Simulation summary

α-cristobalite SiO<sub>2</sub>(101) with 4.9 Q³ silanols per nm², reaction O-H* + RuO4 → O-RuO3(OH)*, simulation cell cross-section 1.63 nm² by r2SCAN+rVV10 → length of the new H-O bond in the product 0.98 Å, length of the new Ru-O bond in the product 2.02 Å
gaseous HfEt(NMe2)3, name: tris(dimethylamido)(ethyl)hafnium by ωB97M-V without VV10//ωB97X-D3(BJ) → dipole moment 1.36 D
bixbyite In2O3 in Ia-3, Cr on In's site, charge 0, spin 3/2, on the In site with 6 O at a mean 2.18 Å, about S6 symmetry, nucleus: O with 1 Cr at 2.05 Å and 3 In at 2.16 to 2.23 Å, 2.05 Å from the atom with the most spin, mean of 6 alike by HSE06 → principal ¹⁷O hyperfine value (smallest in size) 1.14 MHz, principal ¹⁷O hyperfine value (middle in size) 1.48 MHz, principal ¹⁷O hyperfine value (largest in size) 4.81 MHz, core-polarization part of the isotropic ¹⁷O hyperfine coupling -0.73 MHz
SiH3(NEt2) adsorbed on Ru(0001), with a quarter layer of O in hcp hollows (2×2), 0.99 intact molecules per nm² by r2SCAN+rVV10 (remark: at best metastable, as a reacted form is lower in r2SCAN+rVV10) → deformation energy of the surface 0.04 eV, deformation energy of the adsorbate 0.36 eV, interaction energy of the deformed adsorbate and surface -1.90 eV, nonlocal dispersion term of the adsorption energy -0.58 eV